DFT results

## rhombohedral AlHfTe3 (space group R-3, no. 148), (0001) slab
r2SCAN results
surface energy: 0.04 J/m²

## tetragonal MgZnTiGeN4 (space group I-4, no. 82), (101) slab
r2SCAN results
remark: may be polar
surface energy: 2.32 J/m²

## triclinic TiSnF6 (space group P1, no. 1), (1-30) slab
r2SCAN results
surface energy: 0.17 J/m²

## cubic Mn7Ni4Al5 (space group P-43m, no. 215), (111) slab
r2SCAN results
surface energy: 1.88 J/m²

## tetragonal Mo2B (space group I4/mcm), (332) surface
r2SCAN results
surface energy: 3.26 J/m²

## orthorhombic LiPd3H4 (space group Pbam, no. 55), (010) slab
PBEsol results
surface energy: 0.96 J/m²

## tetragonal CoNiBe2 (space group P4/mmm, no. 123), (100) slab, ISPIN = 1
r2SCAN results
surface energy: 2.99 J/m²

## monoclinic CaIn4Se7 (space group C2, no. 5), (111) slab
r2SCAN results
remark: perhaps lowered by a distortion
surface energy: 0.41 J/m²

## monoclinic ordered Hg0.2Zn0.8Te (space group P2_1, no. 4), (10-3) slab
r2SCAN+rVV10 results
surface energy: 0.35 J/m²

## tetragonal ordered Mg0.5Hg0.5SiAs2 (space group I-4, no. 82), (101) slab
r2SCAN results
remark: may be polar
surface energy: 0.75 J/m²

## monoclinic FeCr2Te4 (space group C2/m, no. 12), (30-1) slab
r2SCAN results
surface energy: 0.37 J/m²

## trigonal In2SnSe4 (space group P-3m1, no. 164), (0001) slab
r2SCAN results
surface energy: 0.04 J/m²

## tetragonal Na4Pt2O (space group I4/mmm, no. 139), (110) slab
r2SCAN results
surface energy: 0.39 J/m²

## monoclinic strontium gallate (space group P2_1/m, no. 11), (010) slab
r2SCAN results
surface energy: 0.77 J/m²

## tetragonal LiIn2GaAs2Se2 (space group P-4m2, no. 115), (114) slab
r2SCAN+rVV10 results
surface energy: 0.64 J/m²

## pyrochlore gadolinium titanate, (111) slab
r2SCAN results
surface energy: 1.25 J/m²

## Sc4O5F2 (space group I4cm), (110) surface
r2SCAN results
surface energy: 1.21 J/m²

## tetragonal Nb2MoSe (space group P4mm, no. 99), (001) slab
r2SCAN results
surface energy: 0.08 J/m²

## orthorhombic InAl2Sb3 (space group Amm2, no. 38), (010) slab
r2SCAN+rVV10 results
surface energy: 0.63 J/m²

## trigonal ordered Ta0.5Nb0.5N (space group P3m1, no. 156), (01-11) slab
r2SCAN results
surface energy: 2.85 J/m²

## tetragonal AgBe2AlTe4 (space group I-42m, no. 121), (110) slab
r2SCAN results
surface energy: 0.35 J/m²

## cubic MgCuP (space group F-43m, no. 216), (110) slab
r2SCAN results
surface energy: 0.82 J/m²

## Sr3CaB8O16 (space group P2), (102) surface
r2SCAN results
surface energy: 0.56 J/m²

## orthorhombic HgGa2SiP4 (space group Pmn2_1, no. 31), (110) slab
r2SCAN results
surface energy: 0.59 J/m²